Computed values

ωB97M-V/SMD//B3LYP-D4 gives the second transition state in the aqueous cleavage of the Ga-O bond of Ga(OH)2(H2O)-OIn(OH)2(H2O) (a cluster model of an oxide of In, Ga, Zn or Sn, such as IGZO or ITO) by oxalic acid (3 further explicit waters, etchant at 1 mol/L, a path on which the metal first binds the new group; at this point: 2 H transfers) a Wiberg bond order (WBO) of the gallium–oxygen bond to the leaving group of 0.35, an IAO partial charge of the central Ga of 1.34 e and an IAO-derived partial atomic charge on the O being displaced of -0.74 e.
r2SCAN+rVV10 predicts that AlMe2Cl adsorbed on amorphous SiO2 with 2.1 OSiMe3 and 2.1 OH per nm² (molecularly adsorbed at 0.69 per nm²) (remark: not checked against measurements; distant slab atoms move, so it may depend on the cell's size; one small patch, and a learned potential made the glass; counts from the monomer, though the vapour can be largely dimers; the surface is metastable, as it has a lower form) has an adsorption energy E_ads (negative = exothermic) of -1.36 eV.
r2SCAN meta-GGA predicts that an In atom (bonded to 5 O; to 6 O without the defect; 2.44 Å from the defect) at interstitial H (charge -1; as a hydroxyl; nearest metals In at 2.4 Å, In at 2.7 Å, In at 2.7 Å, In at 2.7 Å and In at 2.8 Å) in amorphous In-Zn oxide (In:Zn = 5:1) (remark: such values missed their lab check, which had only other elements; a learned potential made the glass; it may ionize in a larger cell; metals trap two of the electrons, and in HSE06 such forms are almost never as stable as charge +1) has a ¹¹⁵In quadrupolar coupling constant C_Q of -273 MHz and a quadrupolar asymmetry of 0.71.
DD-RSH-CAM predicts that an interstitial tantalum atom in B3 AlAs has a nearest-neighbour Ta–Al distance, charge state +2 of 2.67 Å, a nearest-neighbour Ta–Al distance, charge state +1 of 2.56 Å, a nearest-neighbour Ta–Al distance, charge state 0 of 2.55 Å and a nearest-neighbour Ta–Al distance, charge state -1 of 2.54 Å.
CCSD(T)//ωB97X-D3(BJ) predicts that the electron-induced dipolar dissociation of gaseous InCl2(OH) into InCl2⁺ and OH⁻ (remark: not checked against measurements) has a thermodynamic threshold energy at 0 K of 9.90 eV.
DFT-LDA gives Mg-V co-doped wurtzite AlN with 16.7% Mg and 8.33% V on the cation sites (no applied stress, one SQS realization with cell contents Al36Mg8V4N48, uniformly poled (one domain)) (remark: not checked against measurements) an elastic modulus C11 of 336 GPa, an elastic modulus C12 of 138 GPa, an elastic modulus C13 of 117 GPa, an elastic modulus C33 of 284 GPa and an elastic modulus C44 of 98 GPa.
HSE06 on r2SCAN geometries predicts that an O atom (bonded to 3 In; 3.07 Å from the defect) (the higher in coupling of 2 such) at interstitial H (charge -1; as H on metal; nearest metals In at 1.9 Å, In at 2.0 Å, Ga at 3.0 Å, In at 3.1 Å and In at 3.4 Å) in amorphous oxide of In and Ga in the atomic ratio 3:1 (remark: such values missed their lab check; a learned potential made the glass; usually not the lowest form at this charge; includes a lasting rearrangement of the glass) has an oxygen-17 quadrupolar coupling C_Q of 5.72 MHz.
HSE06+rVV10 on r2SCAN+rVV10 geometries predicts that an isolated Zr atom on suspended single-layer h-BN containing a hexavacancy (one hexagonal ring removed) (adsorption site, 66-atom periodic sheet) has a HOMO level, with the atom-side vacuum level as zero of -5.61 eV and a LUMO energy relative to the vacuum level on the atom's side of -3.78 eV.
r2SCAN meta-GGA gives TiN in Fm-3m, #225 (tensile axis ∥ [210], all other σ_ij = 0) (remark: past the first instability in r2SCAN) a lateral strain ε_lat normal to the plane containing the load axis and [001] at 12.5% longitudinal tensile strain of -2.7 %, a lateral strain ε_lat normal to the plane containing the load axis and [001] at 15% longitudinal tensile strain of -3.2 %, a lateral strain ε_lat normal to the plane containing the load axis and [001] at 17.5% longitudinal tensile strain of -3.6 % and a lateral strain ε_lat normal to the plane containing the load axis and [001] at 20% longitudinal tensile strain of -3.9 %.
RPBE gives the twin boundary with (211) boundary plane in MoSi2 (C11b structure) (remark: not checked against measurements) an E_GB of 1.415 J m⁻².
r2SCAN+rVV10 gives the reaction SiMe2(NMe2)2 → SiMe2(NMe2)* + NMe2* (SiMe2(NMe2)2 = bis(dimethylamino)dimethylsilane) on hydroxylated ZrO2(-111) in the monoclinic phase, with 4.5 bridging OH/nm² (1.33 nm² surface unit cell) (remark: this method missed its lab check on barriers; a lower path may exist) an E_TS relative to the separated reactants of 0.14 eV.
HSE06 hybrid DFT predicts that Mn on Zr's site in free-standing monolayer 1T-ZrSe2 (remark: such sites, shapes and spins missed their lab check) has a net spin polarization N_↑ − N_↓ in the 0 charge state of 3 μB, a nearest-neighbour Mn–Se distance in charge state 0 of 2.56 Å, a Bader charge of the Mn atom in charge state 0 of 1.19 e, a net spin polarization N_↑ − N_↓ in the -1 charge state of 4 μB, a nearest-neighbour Mn–Se distance in charge state -1 of 2.56 Å and a Bader charge of the Mn atom in charge state -1 of 1.21 e.
r2SCAN+rVV10 on rescaled rev-vdW-DF2 geometries predicts that B in place of one Si atom 5.4 Å below the Sc-terminated ScSi(010) surface (axes c < a < b) (remark: the same calculation in rev-vdW-DF2 missed its lab check on pure metals; run without spin, though it may be magnetic) has a substitution energy E_sub with BH3 gas minus 3/2 H2 as the B reservoir and solid Si as the Si reservoir of -0.04 eV.
a collision-limit estimate on ωB97M-V//PBE0-D3(BJ) predicts that the gas-phase reaction Ba(NMe2)2 → Ba(NMe2) + NMe2 (remark: not checked against measurements) has an upper-bound log10 k(p→∞) at 200 °C, with k in s⁻¹ of -10.2, an upper-bound log10 k(p→∞) at 300 °C, with k in s⁻¹ of -5.1 and an upper-bound log10 k(p→∞) at 400 °C, with k in s⁻¹ of -1.5.
harmonic transition-state theory on optB88-vdW//rev-vdW-DF2 gives the reaction Ta(CH3NCH2)(N(CH3)2)* → Ta(N(CH3)2)* + CH3NCH2* on Si-terminated TaSi2(10-12) (remark: the same calculation in rev-vdW-DF2 missed its lab check on barriers; the saddle has no imaginary mode on a rigid slab; the barrier may be too low, as DFT didn't follow the whole path) a 200 °C forward rate constant, log10(k/s⁻¹) of 0.1, a 300 °C forward rate constant, log10(k/s⁻¹) of 2.4, a 400 °C forward rate constant, log10(k/s⁻¹) of 4.0 and a log10 of the site-normalized backward rate constant in s⁻¹ at unit coverages, 300 °C of 3.1.
PBEsol (partly with r2SCAN force constants) + T-matrix and Boltzmann transport gives nitrogen-site selenium in 2H-AlN (-1 charge state, excluding phonon scattering by free carriers, isotropic average) (remark: the same calculation in r2SCAN missed its lab check on dopants that give free carriers; the defect's scattering is probably a little low) a defect density required to reduce the lattice thermal conductivity by 10% at 300 K of 2.4e+18 cm⁻³ and a defect density required to reduce the lattice thermal conductivity by 50% at 300 K of 3.7e+19 cm⁻³.
rev-vdW-DF2 gives C–C bond cleavage in C2* to give 2 C* on Mo(111) (remark: this method missed its lab check) an activation barrier relative to the adsorbed reactant of 2.05 eV.
PBEsol on HSE06 geometries predicts that a vacant gallium site adjacent to a vacant phosphorus site in zinc-blende GaP in F-43m, #216 (charge +2, spin 1, about Cs symmetry, nucleus: P with 4 Ga at 2.36 to 2.38 Å, 6.61 Å from the atom with the most spin, mean of 2 alike) (remark: the isotropic part lacks core polarization; in a test radical the isotropic part was over 25% off the all-electron value) has an isotropic component of the phosphorus-31 hyperfine tensor of 11.0 MHz and a ³¹P anisotropic hyperfine coupling constant b (A∥ = a + 2b) of 8.48 MHz.
r2SCAN ΔSCF on r2SCAN+rVV10 geometries gives a surface Hf atom (bonded to 5 O and N, and to O of the adsorbate; 1.2 Å below the adsorbate-free surface's top heavy atom) beside the adsorbed product of the step N-H* + MoO2Cl2 → N-MoO2Cl* + HCl on aminated monoclinic HfO2(001), with 3.8 bridging NH2 and 3.8 bridging OH per nm² (coverage 0.95 per nm²) (remark: its lab check passed, but had no case like this; the surface is metastable, as it has a lower form; its calibration, in a metal, may not carry over; the product may have lower forms; less sure for a transition metal in a compound) a BE(Hf 4f7/2) relative to E_vac of the surface prior to adsorption (single-line experimental calibration) of 20.50 eV.
r2SCAN+rVV10 predicts that gallium-doped wurtzite Al0.67Sc0.33N (16.7% of cation sites) (no applied stress, one SQS realization with cell contents Al24Sc16Ga8N48, uniformly poled (one domain)) (remark: not checked against measurements) has an e33 of 2.34 C m⁻², an e31 of -0.71 C m⁻², an e15 of -0.25 C m⁻² and an effective thin-film piezoelectric coefficient e31,f of -2.13 C m⁻².
RPBE//rev-vdW-DF2 predicts that CH3NC(CH3)NCH2(a) → CH3NC(CH3)NCH(a) + H(a) on RhAl(110)-Al/Rh (remark: not checked against measurements) has a ΔE of reaction with adsorbates at infinite separation of 0.15 eV.
ωB97M-V/SMD//B3LYP-D4 predicts that the fifth intermediate in the aqueous cleavage of the Si-N bond of Si(NH2)2F-NHSiH3 (a cluster model of silicon nitride) by HF2⁻ (1 further explicit water, etchant at 1 mol/L, associative path; at this point: adduct) has a Wiberg bond order (WBO) of the silicon–nitrogen bond to the leaving group of 0.33, an IAO partial charge of the central Si of 1.85 e and an IAO-derived partial atomic charge on the N being displaced of -0.94 e.
RPBE//rev-vdW-DF2 predicts that dissociation of adsorbed cyclo[C(CH2)CHCHCHCH] into cyclo[C(CH2)CCHCHCH]* and H* on Al/Sc-terminated Al3Sc(111) has an activation barrier relative to the adsorbed reactant of 1.63 eV and a TS energy vs. gas-phase reactant of 0.42 eV.
r2SCAN with HSE06 band edges gives La on Ge's site in GeSi3 in P-4m2 (an ordered alloy) (remark: this method missed its lab check) a max. stable charge state q of 1 e and a lowest stable charge state q of -1 e.
transition-state theory on r2SCAN+rVV10 predicts that the reaction Cl* + H* → HCl(g) (recombinative desorption) at neighbouring atoms of two dimers in one row (Si-Cl and Si-H) on otherwise clean Si(001)-2x1, the first atom's dimer partner being one Sb atom (surface cell area 2.36 nm²) (remark: this method missed its lab check on barriers; the products lie above the transition state; the saddle may be that of another motion) has a lg(k/s⁻¹) at 400 °C of -6.6, a lg(k/s⁻¹) at 600 °C of -1.9, a lg(k/s⁻¹) at 800 °C of 1.1 and a lg(k/s⁻¹) at 1000 °C of 3.1.
DFT-LDA predicts that polar orthorhombic HfO2 (space group 29) with cation-site Dy at 12.5% and compensating O vacancies on 3.12% of the O sublattice (fully relaxed, one Hf28Dy4O62 special quasirandom structure (SQS), single-domain, x_1 along the long axis and x_3 along P, with P referenced to fluorite) (remark: not checked against measurements) has an elastic modulus C11 of 360 GPa, an elastic modulus C22 of 394 GPa, an elastic modulus C33 of 395 GPa, an elastic modulus C23 of 141 GPa, an elastic modulus C13 of 132 GPa and an elastic modulus C12 of 161 GPa.
HSE06 hybrid DFT predicts that charge-compensated Tm-doped tetragonal HfO2 (P42/nmc) with Tm on 12.5% of cation sites and vacancies on 3.12% of O sites (fully relaxed Hf28Tm4O62 supercell, one special quasi-random structure) (remark: the same calculation in r2SCAN+rVV10 missed its lab check; the tetragonal cell is distorted, and is tetragonal only on average; the cell is held, and may deform if free; nearer to cubic than to tetragonal) has a one third of the trace of the static dielectric tensor at fixed strain of 26.6, a lowest principal static dielectric constant at constant strain of 24.0, a second-largest principal static permittivity at constant strain of 26.4 and a maximum principal value of the clamped static dielectric tensor (constant strain) of 29.3.
HSE06 on r2SCAN geometries gives a Zn atom (bonded to 4 O; 3.68 Å from the defect) at an O vacancy (charge 0; the missing O was bonded to 2 Ga and 1 Zn; nearest metals Ga at 1.4 Å, Ga at 1.4 Å, Zn at 2.1 Å, In at 3.1 Å and Zn at 3.2 Å) in In-Ga-Zn oxide (amorphous, 1:1:2 metal atomic ratio) (remark: such values missed their lab check; a learned potential made the glass) an electric quadrupole interaction constant C_Q(⁶⁷Zn) of 18.2 MHz.
r2SCAN meta-GGA predicts that a substitutional nitrogen atom in diamond cubic Si in Fd-3m, #227 (net charge -1 e) (remark: such values missed their lab check; one k-point can split like atoms by about 0.3 eV; the frozen core may make Si's shifts 10 to 20% too large) has a Si 2p binding-energy shift from the defect-free crystal in the initial-state approximation (average of 3 atoms 1.8 Å from the defect center) of 0.58 eV, an initial-state Si 2p core-level binding energy shift relative to the pristine crystal for an atom 3.1 Å from the defect center of -1.05 eV, a Si 2p binding-energy shift from the defect-free crystal in the initial-state approximation (average of 3 atoms 3.3 Å from the defect center) of -0.35 eV, a Si 2p binding-energy shift from the defect-free crystal in the initial-state approximation (average of 6 atoms 3.7 Å from the defect center) of -0.10 eV, a Si 2p binding-energy shift from the defect-free crystal in the initial-state approximation (average of 2 atoms 3.9 Å from the defect center) of -0.28 eV and a Si 2p binding-energy shift from the defect-free crystal in the initial-state approximation (average of 3 atoms 4.5 Å from the defect center) of -0.48 eV.
CCSD(T)//ωB97X-D3(BJ) predicts that the gas-phase dissociative electron attachment e⁻ + GeMe(OH) → GeMe + OH⁻ (remark: not checked against measurements) has a thermodynamic threshold energy at 0 K of 2.66 eV.
r2SCAN+rVV10 on rescaled rev-vdW-DF2 geometries gives a single Ti dopant replacing a host atom 4.6 Å under the Nb(110) surface (remark: the same calculation in rev-vdW-DF2 missed its lab check on pure metals) an E_f(Ti_Nb) with respect to solid Ti and Nb of 0.07 eV.
ωB97M-V without VV10//ωB97X-D3(BJ) gives gaseous SnHCl3 (name: trichlorohydridotin) a magnitude of the dipole moment of 1.96 D.